Calculated properties

crystal	symmetry	case	functional	theoretical widest DOS gap near the Fermi level EF [eV]	theoretical HOMO-LUMO energy gap ΔEHL [eV]
FrNa2Cu3P2	R-3m	Cs substituting for Fr, 1 in 4	DSH	1.704	1.704